Formula  Symmetry  Method  Remark  net magnetic moment μ [Bohr magnetons per atom]
BaTaO$_3$F  Cmc2$_1$  DFT-r2SCAN  -  0.00
K$_2$(ClF$_4$)(HF$_2$)  P4/mbm  DFT-HSE06  -  0.00
Li$_5$Sb  P6/mmm  DFT-r2SCAN  -  0.00
ZrRuBi  F$\bar{4}$3m  DFT-r2SCAN  -  0.00
Li$_3$MnOF$_3$  P4/mmm  r2SCAN+U  -  0.00
1T-titanium disulphide  -  r2SCAN+rVV10  -  0.00
double perovskite caesium silver antimony chloride  Fm$\bar{3}$m  DFT-HSE06  -  0.00
Sr3Ga2Se6  C2/c  r2SCAN+rVV10  -  0.00
Ta(TeO$_3$)$_2$Cl  R$\bar{3}$m  r2SCAN+rVV10  -  0.00
HoAg2In  Fm-3m  DFT-r2SCAN  4f moments left out  0.00
PbTiO$_3$ (lead(II) titanate)  Amm2  r2SCAN+rVV10  -  0.00
CsAuCl$_3$  P2/m  rev-vdW-DF2  -  0.00
K$_2$GeBr$_6$  I4/m  r2SCAN+rVV10  -  0.00
MgCuIn  F$\bar{4}$3m  DFT-r2SCAN  -  0.00
Zr2(CN2)N2  P-3m1  r2SCAN+rVV10  -  0.00
In4SnS4  Pa-3  r2SCAN+rVV10  -  0.00
AcRu$_4$P$_{12}$  Im$\bar{3}$  DFT-r2SCAN  -  0.00
HfTiO$_4$ (hafnium titanate)  Pnc2  DFT-r2SCAN  -  0.00
PdAsH  P4$_2$/mmc  DFT-r2SCAN  -  0.00
Pb$_4$Te$_3$S  Pm$\bar{3}$m  r2SCAN+rVV10  -  0.00
PbBi$_2$O$_5$  C2/c  DFT-PBE  -  0.00
ReTeS  F$\bar{4}$3m  r2SCAN+rVV10  -  0.00
Ti$_2$Mo  P$\bar{3}$m1  DFT-r2SCAN  -  0.00
CsPbF3  R3c  r2SCAN+rVV10  -  0.00
Ba(IO3)2  Cm  DFT-r2SCAN  -  0.00
LiCu$_2$VO$_4$  I$\bar{4}$  DFT-r2SCAN  -  0.00
YPaH6  Pm-3  DFT-r2SCAN  -  0.18
Li$_4$O(SO$_4$)  F$\bar{4}$3m  r2SCAN+rVV10  -  0.00
Th3IrPt2Ga3  P-62m  DFT-r2SCAN  -  0.00
Li$_2$SrMg$_2$Pt  P$\bar{3}$m1  DFT-PBEsol  -  0.00
TlAgHgI4  I-4  DFT-HSE06  -  0.00
BaCu$_3$Te$_3$  P6$_3$/m  DFT-r2SCAN  -  0.00